TaCo (Pnma) was studied in DFT (LDA), where its density of states within about 0.2 eV of the Fermi level equals 0.666 states/eV per atom.

V3B2 (P4/mbm) (-0.8% biaxial strain in the (001) plane) was studied in DFT-PBEsol, where its density of states within about 0.2 eV of the Fermi level equals 0.357 states/eV per atom, its energy relative to the unstrained cell equals 2.376 meV/atom and its mean in-plane stress, positive in tension equals -4.870 GPa.

Within DFT (LDA), ZrNi2Cu3 (P6/mmm) (remark: doubtful: the average over energy may be far from the value at the Fermi level itself, and can even change the other way) is found to have a density of states within about 0.2 eV of the Fermi level of 0.580 states/eV per atom.

InHgO (Cmme) was studied in PBEsol+D3(BJ), where its density of states within about 0.2 eV of the Fermi level equals 0.343 states/eV per atom.

Within DFT-PBEsol, Co5Pt2Ni (R3m) is found to have a density of states within about 0.2 eV of the Fermi level of 1.054 states/eV per atom, a spin polarisation near the Fermi level of -68.80 % and a largest spin moment on one atom of 1.813 μB.

Within DFT (LDA), GeSiC (I4̄m2) is found to have a density of states within about 0.2 eV of the Fermi level of 0.150 states/eV per atom.

Within DFT (r2SCAN), Zr₃Ir (Pm3̄n) (on the lattice of Nb3Ir) is found to have a density of states within about 0.2 eV of the Fermi level of 0.977 states/eV per atom.

Within TM, Nb₃WFe₂ (P4/mmm) is found to have a density of states within about 0.2 eV of the Fermi level of 0.872 states/eV per atom, a spin polarisation near the Fermi level of 27.77 % and a largest spin moment on one atom of 1.242 μB.

Within DFT (r2SCAN), monoclinic CoGe (C2/m) is found to have a density of states within about 0.2 eV of the Fermi level of 0.502 states/eV per atom.

Within hybrid DFT (HSE06), VNiSi₃ (P2/m) (on the lattice of HfNiSi3) is found to have a density of states within about 0.2 eV of the Fermi level of 0.254 states/eV per atom, a spin polarisation near the Fermi level of 16.55 % and a largest spin moment on one atom of 2.272 μB.

Within AM05, V₅RuGe₂ (P4̄m2) (-2.4% uniaxial strain along [100]) is found to have a density of states within about 0.2 eV of the Fermi level of 0.563 states/eV per atom.

Within SOGGA, Co₄PdPt₃ (Cm) (+0.75% shear strain between [100] and [010]) is found to have a density of states within about 0.2 eV of the Fermi level of 0.940 states/eV per atom, a spin polarisation near the Fermi level of -69.70 % and a largest spin moment on one atom of 1.918 μB.